{"formula": "wurtzite ZnO", "sg": "P63mc", "case": "Si on Zn's site next to a vacancy of Zn, charge +1, spin 1/2, about C1 symmetry, nucleus: Zn with 4 O at 1.94 to 2.00 Å, 2.0 Å from the atom with the most spin, the lower in isotropic coupling's size of 2 such", "xc": "PBEsol on HSE06 geometries", "⁶⁷Zn quadrupolar coupling constant CQ [MHz]": 13.0, "Voronoi atomic spin population ρ [electrons]": 0.013}
{"formula": "monoclinic InGaZnO4", "sg": "P2/m", "case": "complex of an oxygen interstitial and hafnium at the indium position (O_{i}–Hf_{In}), Ga and Zn ordered in rows, charge 0, spin 1/2, on the In site with 6 O at a mean 2.19 Å, about Cs symmetry, nucleus: Zn with 6 O at 2.02 to 2.26 Å, 2.07 Å from the atom with the most spin", "xc": "HSE06", "remark": "this charge is never the stable one", "⁶⁷Zn quadrupolar coupling constant CQ [MHz]": 15.0, "electric field gradient asymmetry parameter": 0.47, "Voronoi atomic spin population ρ [electrons]": -0.005, "s-orbital spin population in the atom's PAW sphere [electrons]": -0.006, "Np↑ − Np↓ in the atom's PAW sphere [electrons]": -0.005, "Nd↑ − Nd↓ in the atom's PAW sphere [electrons]": 0.006}